Formula	Case	Method	Remark	Result
the reaction CHNH2* → NH2* + CH* on Si-terminated hexagonal MoSi2(10-11)	-	r2SCAN+rVV10//rev-vdW-DF2	not checked against measurements	energy of reaction with all species adsorbed separately -1.32 eV
the reaction CH3CH2CH* → CH3CH2C* + H* on Si-terminated C54-TiSi2(111)	-	RPBE//rev-vdW-DF2	not checked against measurements	energy of reaction with all species adsorbed separately 0.30 eV
AlH2(CH3)* dissociation to AlH2* + CH3* on Al3Ta(110)-Al	-	RPBE//rev-vdW-DF2	this method puts whole depositions too far uphill	energy of reaction with all species adsorbed separately 0.79 eV
amorphous Si3N4 surface with 4.3 NH2 nm⁻² and 4.3 NH nm⁻²	reaction C2F3O2* + H* → CF3COOH at a full inhibitor layer of CF3COOH (bound by CF3COOH + NH2* → C2O2F3* + NH3; 3.4 per nm²), lateral cell area: 1.16 nm²	r2SCAN+rVV10	this method missed its lab check on layers' densities and losses; its edge-sharing tetrahedra may be unusually reactive; one patch of a glass that a learned potential made; the slab has a lower form	ΔEr (gaseous product desorbed) 3.91 eV
C2H4* → CH2CH* + H* on Mo(110) precovered with 8.0 O/nm²	simulation cell of 1.12 nm² in the surface plane	r2SCAN+rVV10//rev-vdW-DF2	not checked against measurements; the layer rearranges into a higher form than its reference, and a lower one may exist	energy of reaction with all species adsorbed separately 0.09 eV
bond cleavage in MoNF5* yielding MoNF4* and F* on the Mo/N-terminated (001) facet of β-phase Mo2N	-	rev-vdW-DF2	this method puts whole depositions too far uphill	energy of reaction with all species adsorbed separately -1.41 eV
loss of one H atom from adsorbed CH3NC to the surface, forming CH2NC* and H*, on Si-terminated Mo5Si3(110)	-	r2SCAN+rVV10//rev-vdW-DF2	not checked against measurements	energy of reaction with all species adsorbed separately 0.10 eV
bare titanium (0001) facet	etch step HF(g) → F (on 3 Ti) + H (on 3 Ti) (HF breaking its H-F bond), lateral cell area of 1.19 nm²	rev-vdW-DF2//r2SCAN+rVV10	not checked against measurements; its electronic state is in doubt; r2SCAN+rVV10's magnetism here may be an artefact	E(product) − E(separated reactants) -3.70 eV
Ti(NH)Br3(ads) → TiNBr3(ads) + H(ads) on TiN(100) with mixed N/Ti termination	-	r2SCAN+rVV10//rev-vdW-DF2	this method puts whole depositions too far uphill	energy of reaction with all species adsorbed separately 0.86 eV
bare W(110)	reaction phenol → C6H5O* + H* (by C-H scission), 1.13 nm² cell	RPBE//r2SCAN+rVV10	not checked against measurements	E(adsorbed products) − E(separated reactants) -0.90 eV
dissociation step *Al(CH2CHCH2)I → *AlI + *CH2CHCH2 on the (110) facet of NiAl terminated by both Al and Ni	-	r2SCAN+rVV10//rev-vdW-DF2	this method puts whole depositions too far uphill	energy of reaction with all species adsorbed separately 0.19 eV
a-SiO2 with an OH site density of 4.1 sites/nm²	reaction O-[C3H9Si]* + MoF6 → O-MoF5* + [C3H9Si]F at a full inhibitor layer of (dimethylamino)trimethylsilane (bound by SiMe3(NMe2) + H* → SiC3H9* + C2H7N; 2.8 per nm²), less one molecule per cell,, lateral cell area: 1.45 nm²	HSE06-D3(BJ)//r2SCAN+rVV10	not checked against measurements; one patch of a glass that a learned potential made; the slab has a lower form	E(adsorbed products) − E(separated reactants) -0.45 eV
the reaction HCOOH* + O* → HCOO* + OH* on Ru(0001)	-	rev-vdW-DF2	not checked against measurements	energy of reaction with all species adsorbed separately -0.34 eV
AlHCl2(ads) → AlHCl(ads) + Cl(ads) on Al3Sc(111) with mixed Al/Sc termination	-	rev-vdW-DF2	this method puts whole depositions too far uphill	energy of reaction with all species adsorbed separately -0.30 eV
OCH(O)NCHO* dissociation into NCHO* and HCOO* on Cu(111)	-	RPBE//rev-vdW-DF2	not checked against measurements	energy of reaction with all species adsorbed separately -0.72 eV
reaction Ta(N(CH3)2)2N* + H* → Ta(N(CH3)2)N* + HN(CH3)2* on N-terminated ε-TaN(10-11)	-	r2SCAN+rVV10//rev-vdW-DF2	this method puts whole depositions too far uphill	energy of reaction with all species adsorbed separately 1.36 eV